HSE06 predicts that a (10-10)-oriented surface of MgY2Rh3 (P-3m1) (12.1 Å thick film) has a WF of 3.46 eV.
EV93 predicts that a (10-11)-oriented surface of Mg2In3 (R-3m) (11.5 Å thick film) has a WF of 3.34 eV.
r²SCAN gives a (110)-oriented surface of Mg2Rh (I4/mmm) (6.7 Å thick film) a WF of 4.06 eV.
PBEsol gives a (100)-oriented surface of ThAsS (P4/nmm) (9.9 Å thick film) a WF of 3.62 eV.
LDA predicts that the (111) surface of Cu3Si (Pm-3m) (10.4 Å film) has a WF of 5.10 eV.
HSE06 predicts that a (100)-oriented surface of Zr2ZnN (Cmcm) (8.1 Å thick film) has a WF of 3.06 eV.
r²SCAN gives the (001) surface of MoCoNi2 (Cmcm) (6.2 Å film) a WF of 5.09 eV.
LDA gives a (001)-oriented surface of TaIrSi (Pnma) (3.6 Å thick film) a WF of 4.46 eV.
r2SCAN+SOC gives the (100) surface of Ti2WGe2 (P4/mbm) (13.2 Å film) a WF of 4.30 eV.
mTASK predicts that the (100) surface of Pt2Ni8Ga (C2/m) (12.3 Å film) has a WF of 4.36 eV.
mBEEF gives a (10-11)-oriented surface of AlB2-type VB2 (7.8 Å thick film) a WF of 4.65 eV. When VB2 (P6/mmm) is measured, the work function is 3.95 eV (thermionic emission).
r2SCAN+SOC gives a (100)-oriented surface of Nb8V2Mo (C2/m) (7.5 Å thick film) a WF of 3.99 eV.
PBEsol gives a (001)-oriented surface of AgCu3 (Imma) (22.1 Å thick film) a WF of 4.49 eV.
r2SCAN+SOC predicts that a (100)-oriented surface of Y3CTe (Cmcm) (7.6 Å thick film) has a WF of 2.97 eV.
HSE06 predicts that a (11-20)-oriented surface of Sr6Rh2Ag (P-31m) (7.4 Å thick film) has a WF of 2.55 eV.
optPBE-vdW predicts that a (110)-oriented surface of YSc2Ni3 (P4/mmm) (6.8 Å thick film) has a WF of 3.57 eV.
PBEsol gives a (001)-oriented surface of GaAl2PAs2 (Immm) (5.7 Å thick film) a WF of 4.77 eV.
r²SCAN gives the (110) surface of Hf2MnRh (Fm-3m) (9.0 Å film) (remark: doubtful) a WF of 4.16 eV.
r²SCAN gives a (11-20)-oriented surface of Sc4PtAu2Zn (R-3m) (7.0 Å thick film) a WF of 3.67 eV.
r²SCAN gives a film, in (100) orientation, of PtPdZn4 (~8 Å thick, indexed on the ordered crystal's axes, outermost Zn replaced by Ag) a WF of 4.26 eV.
HSE06 gives a (100) film of RuIn3 (about 10 Å thick, with Tl for the outermost In) (remark: doubtful: this k-mesh is coarse for a metal) a WF of 3.97 eV.
PBEsol predicts that a (100)-oriented surface of Cd2OSe (Pnma) (15.0 Å thick film) has a WF of 4.98 eV.
r²SCAN predicts that a (110)-oriented surface of Zr2NbRh (P4/mmm) (4.7 Å thick film) has a WF of 3.78 eV.
r²SCAN gives a (11-20)-oriented surface of Y3Sc2 (R-3m) (5.1 Å thick film) a WF of 3.06 eV.
HSE06 predicts that the (10-10) surface of Cu5Al (P-62m) (7.6 Å film) has a WF of 4.43 eV.
r²SCAN predicts that a (10-10)-oriented surface of MgNi (P63/mmc) (12.9 Å thick film) has a WF of 3.94 eV.
r2SCAN+SOC predicts that the (0001) surface of Ba3Sr3Ca (P63/m) (3.4 Å film) has a WF of 2.47 eV.
r²SCAN predicts that the (001) surface of YPt4Ge (Pmma) (20.5 Å film) has a WF of 3.83 eV.
r2SCAN+D3(BJ)+SOC predicts that a (11-20)-oriented surface of HfTi3Bi2P2 (P3m1) (9.2 Å thick film) has a WF of 4.17 eV.
r²SCAN gives a (311)-oriented surface of bcc Cr (6.4 Å thick film) a WF of 4.22 eV. As measured, Cr (Im-3m) has a work function of 4.5 eV (in vacuum).
GAM predicts that a (010)-oriented surface of Au5Zn2Al2 (C2/m) (8.7 Å thick film) has a WF of 4.56 eV.
r²SCAN gives the (100) surface of CuZn2Al (Pmmn) (8.6 Å film) a WF of 4.51 eV.